Calculated properties

Q: What does ωB97M-V/SMD//B3LYP-D4 give for the third intermediate in the aqueous cleavage of the Si-O bond of Si(NH2)3-OSiH3 (a cluster model of silicon oxynitride) by HO2⁻ (keeping its O-O bond) (3 further explicit waters, etchant at 1 mol/L, associative path; at this point: adduct)?
A: The Si-O Wiberg bond order (bond to the leaving group) is 0.53, the central Si atomic charge (IAO) is 1.71 e and the IAO partial charge of the leaving oxygen atom is -1.03 e.

Task: estimate the PW6B95-D3(BJ)//ωB97X-D3(BJ) result for the gas-phase ligand exchange TiHI3 + BH3 → TiH2I2 + BH2I (remark: not checked against measurements).
Answer: ΔH_r(T = 298 K) 119.1 kJ mol⁻¹

Task: estimate the PBE0-D3(BJ) on r²SCAN+rVV10 geometries result for the reaction Hf-O + NH3 → Hf-NH2 + H-O of one molecule with one Hf-O bond in amorphous HfAl2O5 (mean over 2 typical bonds) (remark: barely checked against measurements; a learned potential made the glass; probably about 0.2 eV too low, to judge by coupled cluster on molecules; the search is unsure in glasses with a metal; the molecule may have easier ways to react; at some sites the attacked bond doesn't fully break).
Answer: relative TS energy ΔE_TS (w.r.t. the gas-phase reactant and guest-free glass) 2.28 eV

Q: What does RPBE//rev-vdW-DF2 give for the breakup of surface-bound CCHC into adsorbed CHC and a C adatom on the (211) face of iridium already carrying 5.5 oxygen atoms per square nanometer (surface cell area 1.09 nm²) (remark: not checked against measurements)?
A: The reaction energy with each species adsorbed separately is -0.56 eV.

Task: estimate the HSE06 (partly with r²SCAN force constants) + T-matrix and Boltzmann transport result for a nickel substitutional on silicon in 4H-silicon carbide (4H polytype, hexagonal silicon site, q = -2, 2 unpaired spins, without phonon-carrier scattering, defect density 1e20 cm⁻³, orientation-averaged) (remark: the same calculation in r2SCAN missed its lab check on dopants that give free carriers; the defect's scattering is probably a little low; leaves out scattering by the defect's spin or reorientation; from a small supercell, whose images affect the defect strongly).
Answer: lattice thermal conductivity (T = 300 K, boundary mean free path Λ_b = 20 nm) 24.7 W/mK, lattice thermal conductivity (T = 300 K, boundary mean free path Λ_b = 100 nm) 50.2 W/mK and lattice thermal conductivity (T = 300 K, boundary mean free path Λ_b = 1000 nm) 83.9 W/mK

Task: estimate the r²SCAN on HSE06 geometries result for Y on Al's site next to a vacancy of O in alpha-Al2O3 (space group R-3c) (charge +1, spin 1/2, about C1 symmetry, nucleus: Al with 5 O at 1.79 to 1.98 Å, 2.94 Å from the atom with the most spin).
Answer: e²qQ/h of ²⁷Al 4.10 MHz and Voronoi spin population of the atom 0.134 electrons

Q: What does r2SCAN meta-GGA give for Si diffusion along the coincidence interface of Rh(111) with O-terminated α-quartz SiO2(0001) (matched at 13:4 surface cells, rotated by 13.9°, SiO2 strained by -1.5% and -1.5%) (remark: this method missed its lab check; an idealized interface)?
A: The E_m(Si_Rh–V_Rh) along [-101] is 1.74 eV and the E_m(Si_Rh–V_Rh) along [1-21] is 1.74 eV.

Task: estimate the ωB97M-V/SMD//B3LYP-D4 result for the first intermediate in the aqueous cleavage of the Si-Si bond of Si(SiH3)2F-SiH3 (a cluster model of silicon) by water (helped by NH3) (3 further explicit waters, etchant at 1 mol/L, associative path; at this point: adduct).
Answer: Wiberg bond order between the central Si and the leaving Si 0.97, central Si atomic charge (IAO) 0.52 e, IAO partial charge of the leaving silicon atom 0.39 e and WBI(Si–O, new bond) 0.60

Task: estimate the r²SCAN+rVV10 result for Ti dopant at the coincidence-site-lattice interface between Mo(110) and two stacked graphene sheets (a single solute atom per 1.12 nm², 16:22 in-plane cell ratio, misoriented by 6.2°, graphene strained -0.1%/-2.6%) (remark: not checked against measurements; an idealized interface, with no sites tried inside the graphene).
Answer: free-surface segregation energy of a solute from a substitutional site in bulk Mo to the Mo fracture surface (negative if bound) -0.17 eV

Task: estimate the r²SCAN on r²SCAN+rVV10 geometries result for a C atom (in C2H3O2; bonded to 2 O and C) of reacted acetic acid (split into C2H3O2 (on Sn) and H (on O)) on clean rutile SnO2(110) (adsorbed at a surface density of 0.78 × 10¹⁴ per cm²) (remark: other products may be lower).
Answer: atoms-in-molecules (AIM) charge on C in the ground state 1.61 e

Q: What does RPBE//r²SCAN+rVV10 give for the reaction Al(NMe2)* + F* + Ga(NMe2)3(g) → Al(NMe2)2* + GaF(NMe2)2(g) at a top Al atom (originally bonded to 6 F) on α-AlF3(01-12), six-coordinated site (1.92 nm² surface cell) (remark: not checked against measurements; a state may be metastable)?
A: The reaction energy of the ligand's uptake is 1.28 eV.

Q: What does r²SCAN-D4/SMD//B3LYP-D4 give for the aqueous cleavage of the Cd-S bond of Cd(OH)(H2O)2-SH (a cluster model of CdS) by HBr (3 further explicit waters, etchant at 1 mol/L, its parts already together, a path on which the metal first binds the new group) (remark: this method missed its lab check; the change with temperature is unreliable; the metal has fewer neighbors than in many solids, so may react far more easily than its film; the metal may hold too few waters; ωB97M-V's barriers on metals are below measured ones)?
A: The log10 k (Eyring, per bond, k in s⁻¹, 80 °C, 1 M preassociated etchant) is 4.9.

Q: What does LC-ωPBE-D3(BJ)/SMD//B3LYP-D4 with no outer waters and a literature proton hydration energy give for the aqueous equilibrium [Sn(C2H9N2)(OH)(H2O)3]²⁺ ⇌ [Sn(C2H8N2)(OH)]⁺ + 3 H2O + H⁺ (ligand, in any protonation state: ethylenediamine) (remark: the same calculation in ωB97M-V/SMD missed its lab check; the method's mean absolute error on like measurements is 4.1 log units)?
A: The pK_a at 25 °C is -3.5.

Task: estimate the r²SCAN+rVV10//rev-vdW-DF2 result for the reaction cyclo[CH2CH2CH2CH2CH2CH2]* → cyclo[CH2CH2CH2CH2CH2CH]* + H* on Al/Ru-terminated RuAl(110) (remark: not checked against measurements; the slab's lower magnetic state isn't used).
Answer: reaction energy with each species adsorbed separately -0.10 eV

Q: What does HSE06 hybrid DFT give for a gallium substitutional on titanium in rutile titania (total spin moment of 2 μB in the +1 charge state and 1 μB in the 0 charge state) (remark: depends on the cell's size; from an extrapolated curve; such barriers missed their lab check, and real ones can be far lower)?
A: The classical activation energy for electron capture at charge +1, from the CC diagram is 0.79 eV and the Marcus barrier for conduction-band electron capture by the +1 charge state is 0.68 eV.

Task: estimate the transition-state theory on RPBE//r²SCAN+rVV10 result for the reaction O-SiHCl2* + H2O2 → O-SiCl2(OH)* + H2O (oxidant's insertion; following O-H* + SiHCl3 → O-SiHCl2* + HCl; the grafted Si is bonded to one O of the surface) on α-cristobalite SiO2(101) with 4.9 single silanols per nm² (1.63 nm² cell) (remark: not checked against measurements; a lower path may exist).
Answer: log10 of the first-order rate constant in s⁻¹ for barrier crossing from the adsorbed state at 300 °C 4.0 and log10 of the first-order rate constant in s⁻¹ for barrier crossing from the adsorbed state at 400 °C 5.2

Q: What does PBE0-D3(BJ)//ωB97X-D3(BJ) give for the gas-phase dissociative electron attachment e⁻ + SnCpMe3 → SnCpMe2⁻ + CH3 (remark: not checked against measurements)?
A: The minimum energy thermochemically required for the reaction at 0 K is 0.81 eV.

Q: What does HISS + transition-state theory with a kT/h prefactor give for an O vacancy adjacent to the Si(001)/SiO2 interface in model 3 (5.7 Å into the amorphous SiO2 from interface 1, total charge 0, reaction: Si-Si + a free H atom → Si• + H-Si, or a bridge of H) (remark: one path at one site in one model; not checked against measurements)?
A: The log10 of the ZPE-corrected reverse rate constant in s⁻¹ at 125 °C is -11.6 and the log10 of the ZPE-corrected reverse rate constant in s⁻¹ at 400 °C is -1.4.

Q: What does r²SCAN+rVV10//rev-vdW-DF2 give for decomposition of Si3H8* to SiH3SiHSiH3* + H* on Ru/Si-terminated RuSi(110) in the CsCl structure type, preloaded with 7.2 Cl/nm² (surface cell area 0.97 nm²) (remark: not checked against measurements; the surface itself rearranges; the layer rearranges into a higher form than its reference, and a lower one may exist; it may split as it lands; an adsorbate has partly split; an adsorbed state may be short-lived)?
A: The reaction energy with each species adsorbed separately is 0.20 eV.

Q: What does RPBE give for Ti diffusion along the (21-31) twin boundary in hcp Ru (remark: the same calculation in r2SCAN missed its lab check)?
A: The E_m(Ti_Ru–V_Ru) along [-12-1-3] is 1.97 eV and the migration barrier of the pair of substitutional Ti and a vacancy on Ru sites (in the plane, perpendicular to [-12-1-3]) is 1.98 eV.

Q: What does B3LYP-D4/C-PCM give for the first transition state in the aqueous cleavage of the Si-O bond of Si(OH)2F-OSi(OH)3 (a cluster model of SiO2) by F⁻ (6 further explicit waters, etchant at 1 mol/L, associative path; at this point: Si-F forms)?
A: The Si–O(leaving group) distance is 1.630 angstrom, the imaginary frequency magnitude is 193 cm⁻¹, the Si-F distance (forming bond) is 2.308 angstrom and the angle of the bond being formed to the leaving-group bond is 83 °.

Q: What does binary-encounter-Bethe (BEB) theory on Hartree-Fock orbitals with an ωB97M-V threshold give for gaseous Pd(NH2)(hfac) (name: amido(hexafluoroacetylacetonato)palladium) (remark: not checked against measurements)?
A: The ionization rate constant K_iz for Maxwellian electrons at T_e = 2 eV is 2.6e-16 m³/s, the ionization rate constant K_iz for Maxwellian electrons at T_e = 3 eV is 2.2e-15 m³/s, the ionization rate constant K_iz for Maxwellian electrons at T_e = 5 eV is 1.6e-14 m³/s and the ionization rate constant K_iz for Maxwellian electrons at T_e = 10 eV is 1e-13 m³/s.

Q: What does LAK on r²SCAN geometries give for a Zn atom (bonded to 4 O; 3.57 Å from the defect) at interstitial H (charge -1; as H on metal; nearest metals In at 1.8 Å, In at 2.2 Å, Ga at 3.0 Å, Zn at 3.6 Å and In at 3.7 Å) in amorphous phase of In-Ga-Zn-O with 3:2:1 cation stoichiometry (remark: such values missed their lab check; a learned potential made the glass; usually not the lowest form at this charge; includes a lasting rearrangement of the glass)?
A: The C_Q(⁶⁷Zn) is 21.1 MHz.

Task: estimate the r²SCAN+rVV10 result for the reaction AlMe3 → AlMe2* + Me* (dissociative adsorption) on bare Cu2O(111) (1.24 nm² supercell) (remark: the reference surface relaxed to a lower form; the saddle covers only part of the step).
Answer: saddle-point distance R(Al···O) of the bond formed in the reaction 3.81 angstrom, saddle-point distance R(C···Cu) of the bond formed in the reaction 1.94 angstrom and TS bond length of the scissile Al-C bond 2.43 angstrom

Q: What does r²SCAN+rVV10//rev-vdW-DF2 give for the reaction Mo(Cp)* + H* → Mo* + CpH* on Mo/N-terminated β-Mo2N(001) (remark: this method puts whole depositions too far uphill)?
A: The reaction energy with each species adsorbed separately is 0.87 eV.

Task: estimate the LAK on r²SCAN geometries result for an O atom (bonded to 2 In and 1 Ga; 2.84 Å from the defect) at interstitial H (charge -1; as a hydroxyl; nearest metals Ga at 2.5 Å, In at 2.6 Å, In at 2.7 Å, Ga at 2.8 Å and In at 3.5 Å) in amorphous InGaO_x (In/Ga = 2/1) (remark: such values missed their lab check; a learned potential made the glass; it may ionize in a larger cell; metals trap two of the electrons, and in HSE06 such forms are almost never as stable as charge +1).
Answer: C_Q (e²qQ/h) of ¹⁷O 4.65 MHz

Task: estimate the binary-encounter-Bethe (BEB) theory on G0W0 levels//ωB97X-D3(BJ) result for gaseous SiH2(CO) (name: carbonyldihydridosilicon) (remark: not checked against measurements).
Answer: total ionisation cross section σ_ion for 10 eV electrons 0.241 Å², total ionisation cross section σ_ion for 12 eV electrons 0.725 Å², total ionisation cross section σ_ion for 15 eV electrons 1.70 Å², total ionisation cross section σ_ion for 20 eV electrons 3.32 Å², total ionisation cross section σ_ion for 30 eV electrons 5.63 Å² and total ionisation cross section σ_ion for 50 eV electrons 7.24 Å²

Q: What does HSE06 ΔSCF on r²SCAN geometries give for a Zn atom (neighbours O at 1.90, 1.96, 2.03 and 2.08 Å; nearest metal Zn at 2.68 Å; 3.79 Å from the defect) at interstitial H (charge +1; as a hydroxyl; nearest metals Zn at 2.4 Å, Zn at 2.5 Å, Zn at 2.5 Å, In at 2.6 Å and In at 3.0 Å) in amorphous phase of In-Ga-Zn-O with 2:1:2 cation stoichiometry (remark: not checked against measurements; a learned potential made the glass; includes a lasting rearrangement of the glass; without the cell's charged background, about 0.2 eV higher per unit of positive charge)?
A: The core-electron binding energy shift ΔCEBE of Zn 2p from the Zn mean in the defect-free film is -0.12 eV.

Task: estimate the PBEsol + non-self-consistent spin-orbit coupling on rescaled r²SCAN geometries result for a freestanding [001]-oriented nanowire, 0.86 nm in diameter, of IrSi (iridium monosilicide) (space group Pnma) (longitudinal transport at 300 K, one 26-atom Ir13Si13 unit per period) (remark: not checked against measurements).
Answer: ballistic conductance G_b 2.31 G₀, conductance per unit cross-section in the ballistic limit 0.307 ×10¹⁵ S/m², Sharvin conductance per unit area relative to the bulk value 0.982 and conductivity relative to bulk at the same constant relaxation time 0.586

Task: estimate the PBEsol ΔSCF on r²SCAN+rVV10 geometries result for a Cl atom (in Cl3Si; bonded to Si; one of 3 alike) of reacted SiCl4 (split into Cl3Si (on O) and Cl (on La)) on hydroxylated hexagonal La2O3(0001) surface at a coverage of 10.0 OH nm⁻² (adsorbed at a surface density of 0.83 × 10¹⁴ per cm²) (remark: not checked against measurements; one of several forms of this termination; the surface is metastable, as it has a lower form; other products may be lower; a little less sure, as it converged slowly).
Answer: Cl 2p3/2 core-electron binding energy shift (ΔCEBE) relative to Cl bound to Si in an isolated SiCl4 molecule -2.91 eV

Q: What does LAK on r²SCAN geometries give for an O atom (bonded to 1 Ga and 3 Zn; 3.23 Å from the defect) at an O vacancy (charge 0; the missing O was bonded to 2 Ga and 1 Zn; nearest metals Zn at 1.5 Å, Ga at 1.9 Å, Ga at 2.4 Å, Zn at 3.2 Å and Zn at 3.4 Å) in amorphous GaZnO_x (Ga/Zn = 1/2) (remark: such values missed their lab check; a learned potential made the glass)?
A: The C_Q (e²qQ/h) of ¹⁷O is -1.87 MHz.

Task: estimate the r²SCAN on r²SCAN+rVV10 geometries result for a C atom (in CH2O; bonded to 2 H and O, and to Pt of the surface) of the adsorbed product of the step OMe* → H2C=O* + H* (earlier: OMe is adsorbed alone) on uncovered (111) face of platinum (adsorbed at a surface density of 0.94 × 10¹⁴ per cm²) (remark: the program warned about the relaxation's electronic state; the product may have lower forms).
Answer: atoms-in-molecules (AIM) charge on C in the ground state 0.45 e, final-state partial charge on C from Bader analysis, including the charge of the core hole -0.48 e and change in adsorbate Bader electron population from the ground state to the core-hole state (overestimates electron transfer) 0.87